Simulation summary

PBE+D3(BJ) run on CuCl2 (copper(II) chloride) (P4/mmm) finished: Fermi velocity averaged over the Fermi surface = 4.176 10⁵ m/s, E − E(P21/c) = 202.7 meV atom⁻¹
DFT (PBE) run on TaGe (P6_3/mmc) finished: Fermi velocity averaged over the Fermi surface = 5.105 10⁵ m/s
DFT-LDA run on LaTl3 (Pm-3m), on the lattice of LaIn3 (remark: doubtful) finished: Fermi velocity averaged over the Fermi surface = 6.640 10⁵ m/s
SCAN run on SnPb3 (P-4m2), lattice parameters set to GePb3 values (remark: doubtful) finished: Fermi velocity averaged over the Fermi surface = 6.882 10⁵ m/s
SCAN run on As (Pm-3m) finished: Fermi velocity averaged over the Fermi surface = 17.30 10⁵ m/s
DFT (PBE) run on CuZr (Pm-3m), +3% (111) biaxial strain finished: Fermi velocity averaged over the Fermi surface = 3.008 10⁵ m/s, spin polarisation near the Fermi level = -12.12 %, largest atomic spin magnetic moment = 0.219 μ_B, strain energy per atom = 16.45 meV atom⁻¹, mean in-plane stress σ∥ (positive = tensile) = 5.129 GPa
DFT (PBE) run on hcp La (P63/mmc), +3% biaxial strain in the (0001) plane, other dimensions held (remark: doubtful) finished: Fermi velocity averaged over the Fermi surface = 3.102 10⁵ m/s
DFT-LDA run on Zn2BiBr (R3m) (remark: doubtful) finished: Fermi velocity averaged over the Fermi surface = 4.072 10⁵ m/s
DFT (PBEsol) run on SnCdSe2 (P4/mmm), +2.4% uniaxial strain along [001], other dimensions held (remark: doubtful) finished: Fermi velocity averaged over the Fermi surface = 6.596 10⁵ m/s
DFT (PBE) run on TaAgCo2 (P4/mmm) finished: Fermi velocity averaged over the Fermi surface = 3.902 10⁵ m/s
DFT (PBE) run on NiCu (P-6m2) finished: Fermi velocity averaged over the Fermi surface = 3.303 10⁵ m/s
r2SCAN meta-GGA run on MgAl3 (Cmmm) (remark: doubtful) finished: Fermi velocity averaged over the Fermi surface = 10.58 10⁵ m/s
BLYP run on WC-type VN (P-6m2), at 9 GPa (remark: doubtful) finished: Fermi velocity averaged over the Fermi surface = 2.344 10⁵ m/s
DFT (PBE) run on L12 Fe3Pd (Pm-3m) (remark: doubtful) finished: Fermi velocity averaged over the Fermi surface = 2.791 10⁵ m/s
DFT (PBE) run on Cu3Au-type Pt3Zn (remark: doubtful) finished: Fermi velocity averaged over the Fermi surface = 3.846 10⁵ m/s
DFT (PBEsol) run on HfTe2 (hafnium ditelluride) (P-3m1) (remark: doubtful) finished: Fermi velocity averaged over the Fermi surface = 5.214 10⁵ m/s
DFT (PBEsol) run on GdScTe2 (R-3m), uniaxially strained by -0.8% along [1-100] finished: Fermi velocity averaged over the Fermi surface = 2.993 10⁵ m/s, largest atomic spin magnetic moment = 6.678 μ_B, strain energy per atom = 0.214 meV atom⁻¹, σ (uniaxial, tension positive) = -0.325 GPa
DFT (PBEsol) run on HfZrN2 (P-6m2) (remark: doubtful) finished: Fermi velocity averaged over the Fermi surface = 4.815 10⁵ m/s
DFT (PBE) run on L12 LuAl3 (Pm-3m), +2% (001) biaxial strain (remark: doubtful) finished: Fermi velocity averaged over the Fermi surface = 6.674 10⁵ m/s
r2SCAN meta-GGA run on MgRuP2 (R3m), lattice parameters set to CdRuP2 values finished: Fermi velocity averaged over the Fermi surface = 3.436 10⁵ m/s
DFT (PBEsol) run on hexagonal close-packed silver (remark: doubtful) finished: Fermi velocity averaged over the Fermi surface = 12.84 10⁵ m/s
DFT (PBE) run on NiAl2 (P-3m1) (remark: doubtful) finished: Fermi velocity averaged over the Fermi surface = 5.746 10⁵ m/s
DFT-LDA run on SnGeN2 (P-6m2) (remark: doubtful) finished: Fermi velocity averaged over the Fermi surface = 4.830 10⁵ m/s
DFT (PBE) run on SnPd3 (Pm-3m), lattice parameters set to CoPd3 values finished: Fermi velocity averaged over the Fermi surface = 2.941 10⁵ m/s